At the r²SCAN level, an H atom (of a hydroxyl; nearest O at 1.012 and 1.62 Å; its O has Ga at 1.91 Å (which has 4 O), Zn at 2.23 Å (5 O), In at 2.30 Å (6 O)) at interstitial H (charge +1; as a hydroxyl; nearest metals Ga at 2.2 Å, Zn at 2.4 Å, Zn at 2.6 Å, Ga at 2.9 Å and In at 2.9 Å) in amorphous In-Ga-Zn oxide (In:Ga:Zn = 2:1:3) (remark: such values missed their lab check, which had only other elements; a learned potential made the glass) shows a ²H NMR quadrupolar coupling parameter C_Q of 0.169 MHz and an EFG asymmetry parameter η of 0.05.
At the harmonic transition-state theory on RPBE//rev-vdW-DF2 level, SiH3Cl(ads) → SiH3(ads) + Cl(ads) on Si-terminated TaSi2(10-12) at an Cl precoverage of 9.2 nm⁻² (1.53 nm² surface supercell) (remark: the layer has a lower arrangement that the search missed; the barrier may be too high, as the path starts above the reactants' lowest state; the surface itself rearranges; counts from the reactant's rearranged layer; the top may be too high, as its layer is in a higher form than the reactant's; may include a further rebuilding of the surface; the layer is metastable) shows a log10(reaction probability per collision from the gas) at 300 °C, site blocking by the layer ignored of -41.4.
According to HSE06 ΔSCF on r²SCAN geometries, a defect pair of a Ga dopant on a Zr site and a F dopant on an O site in m-ZrO2 (charge 0, on the O site with 3 Zr at 2.05 to 2.16 Å, atom: F with 2 Zr at 2.19 to 2.26 Å, 1 Ga at 2.32 Å and 5 O at 2.59 to 2.80 Å, part of the defect) (remark: such values missed their lab check, which had only other elements) has a F 1s core-level binding energy shift relative to substitutional F on the O site in charge state +1 of -1.02 eV.
At the DD-RSH-CAM level, Re on As's site in monoclinic As2Se3 (space group P21/c) (on the 4e site with 3 Se neighbours at a mean 2.43 Å) shows a d_min(Re–Se), q = +2 of 2.29 Å, a magnitude of the Re displacement from its lattice site for defect charge +2 of 0.56 Å, a d_min(Re–Se), q = +1 of 2.38 Å, a magnitude of the Re displacement from its lattice site for defect charge +1 of 0.55 Å, a d_min(Re–Se), q = 0 of 2.45 Å and a magnitude of the Re displacement from its lattice site for defect charge 0 of 0.72 Å.
According to r²SCAN, a solute Hf atom at the [001] symmetric tilt CSL boundary Σ17(410) in fcc Cu (Γ = 1/0.79 atoms/nm²) (remark: only its sign was checked against measurements) has a Rice-Wang ΔW_sep per solute, most favorable free-surface site on either side of the fracture (< 0 embrittling) of 1.24 eV and an areal change in separation energy caused by the solute, for the most favorable site on either fracture surface of 0.25 J m-2.
At the rev-vdW-DF2 level, the band of the antisymmetric N-H stretch of weakly hydrogen-bonded NH2 bonded to Hf and Si (one mode per cell) at the reacting site before the step N-HfCl3* + N2H4 → N-HfCl2(NHNH2)* + HCl (earlier: HfCl4 binds at N-H and loses Cl as HCl) on β-Si3N4(0001) with 6.0 NH2 and 6.0 NH per nm² (1.5 nm² cell) (remark: such values missed their lab check in r2SCAN+rVV10) shows a harmonic wavenumber of 3447 cm⁻¹.
At the r²SCAN on r²SCAN+rVV10 geometries level, a Si atom (in SiH2; bonded to 2 H, and to 2 O of the surface) of reacted SiH2I2 (split into SiH2 (on O) and 2 × I (on Zn)) on hydroxylated wurtzite ZnO(0001), with 5.6 bridging OH per nm² (coverage 0.92 per nm²) (remark: the slab has an unscreened polarization field; other products may be lower) shows a Bader atomic charge q(Si) in the electronic ground state of 2.94 e, a final-state partial charge on Si from Bader analysis, including the charge of the core hole of 2.53 e and a Bader electrons gained by the adsorbate upon core-hole creation (overestimates the charge transfer) of 0.49.
At the harmonic transition-state theory on optB88-vdW//rev-vdW-DF2 level, the decomposition of adsorbed Ta(CH3O)(NH2) to adsorbed Ta(CH3O)(NH) and adsorbed H on the nitrogen-terminated (10-11) face of ε-TaN (remark: the same calculation in rev-vdW-DF2 missed its lab check on barriers; the barrier may be too low, as DFT didn't follow the whole path) shows a log10 of the forward rate coefficient in s⁻¹ at 200 °C of 5.0, a log10 of the forward rate coefficient in s⁻¹ at 300 °C of 6.3, a log10 of the forward rate coefficient in s⁻¹ at 400 °C of 7.3 and a log10(k_rev/s⁻¹) at 300 °C, per site at unit coverages of -3.7.
According to r²SCAN, vacancy-assisted Ti migration in NbSi2 (space group P6222) (Nb-site substitutional–vacancy pair, vacancy also on the Nb site) (remark: not checked against measurements; an upper bound; activation energies built on it missed their lab check) has a migration energy along [001] of 4.73 eV, an upper bound on the migration barrier for three-dimensional diffusion of 5.11 eV and an energy of the highest solute–vacancy exchange transition state above the lowest-energy solute–vacancy pair of 4.21 eV.
At the HSE06 on r²SCAN geometries level, a Ga atom (bonded to 4 O at 1.82 to 1.87 Å) in amorphous oxide with a metal composition of In:Ga:Zn = 2:3:1 (quenched sample no. 8, free of defects) (remark: such values missed their lab check; a learned potential made the glass) shows a C_Q(⁷¹Ga) of 17.3 MHz.
At the rev-vdW-DF2//r²SCAN+rVV10 level, the reaction CH3* → CH2* + H* (decomposition of an adsorbed fragment; the group's H moves to a surface Ge atom that is bonded to its site, and its C atom bonds to a surface Ge atom that is bonded to its site) at neighbouring atoms of two dimers in one row (Ge-CH3 and Ge-H) on otherwise clean germanium (001)-(2×1) surface (surface cell area 2.56 nm²) (remark: not checked against measurements) shows a reaction energy of 0.58 eV.
At the r²SCAN on r²SCAN+rVV10 geometries level, a Cl atom (in Cl3Si; bonded to Si; one of 2 alike) of reacted Si2Cl6 (split into Cl3Si (on Pd), 2 × Cl (on Pd) and ClSi (on Pd)) on bare Pd(111) (coverage 0.95 per nm²) (remark: other products may be lower) shows a Bader atomic charge q(Cl) in the electronic ground state of -0.70 e, a final-state partial charge on Cl from Bader analysis, including the charge of the core hole of -0.04 e and a Bader electrons gained by the adsorbate upon core-hole creation (overestimates the charge transfer) of 0.68.